Simulation summary

We ran r2SCAN+rVV10 on gamma-In2Se3 (P61) (at 300 K) and found that its 50% thermal conductivity accumulation frequency at 100 nm grain size is 24 1/cm and its 90% thermal conductivity accumulation frequency at 100 nm grain size is 58 1/cm. When α-Pb3V2O8 (C2) is calculated with r2SCAN (remark: without LO-TO splitting), the highest-frequency Γ mode without LO–TO splitting is 850 1/cm. When Ca3Cu2O4Cl2 (I4/mmm) is calculated with r2SCAN, the formation enthalpy is -2.23 eV atom⁻¹. When CaLaPTe (R3m) is calculated with r2SCAN, the refractive index n_⊥ for polarisation normal to c is 2.927 and the refractive index for light polarized along the c axis is 2.803. When Ba5Al5Pb (P-6m2) is calculated with r2SCAN, the phonon cut-off frequency ν_max is 309 1/cm, the ⟨ω_ph⟩ is 129 1/cm, the Debye temperature θ_D from the average phonon frequency is 247 K, the largest gap in the phonon spectrum is 44 1/cm, the ZPVE is 24.0 meV atom⁻¹ and the constant-volume specific heat (Cv, 298 K) is 0.255 J/(g K). When sulvanite-type copper tantalum telluride is calculated with r2SCAN, the temperature coefficient of the valence band edge at 300 K (fixed lattice) is 0.09 meV/K, the VBM ZPR (fixed lattice) is 8 meV and the electron–phonon renormalisation of the valence band maximum at 300 K with fixed lattice parameters is 29 meV. We ran r2SCAN on TbSF (P4/nmm) and found that its effective longitudinal optical phonon frequency is 43 meV. When stillwellite-type BaBAsO5 is calculated with r2SCAN (remark: signs depend on the cell's orientation), the r41^el is 0.00 pm/V and the r11^el is -0.03 pm/V. When holes in chalcopyrite ZnGeSb2 (I-42d) is calculated with HSE06+SOC, the Seebeck coefficient at 300 K and a carrier concentration of 1e+18 cm⁻³ is 370 μV/K, the Seebeck coefficient at 300 K and a carrier concentration of 1e+19 cm⁻³ is 188 μV/K and the Seebeck coefficient at 300 K and a carrier concentration of 1e+20 cm⁻³ is 63 μV/K. We ran r2SCAN on Ca3HfZr2N6 (C2/m) and found that its hole Fröhlich coupling constant is 1.04, its hole polaron stabilization energy is 74 meV, its polaron mass for holes is 0.63 m_e and its effective longitudinal optical phonon frequency is 71 meV. When La2GeI2 (P-3m1) is calculated with r2SCAN+rVV10, the square root of the per-axis mean-square displacement (MSD) of La at 0 K is 0.037 Å, the square root of the per-axis mean-square displacement (MSD) of Ge at 0 K is 0.044 Å and the square root of the per-axis mean-square displacement (MSD) of I at 0 K is 0.045 Å. When CoFeO(PO4) (Pnma) (T = 600 K) is calculated with r2SCAN+U, the median free path of the heat carriers is 8.6 nm, the median v_g of heat-carrying phonons is 3.3 km/s and the median lifetime of the phonons responsible for heat conduction is 2.4 ps.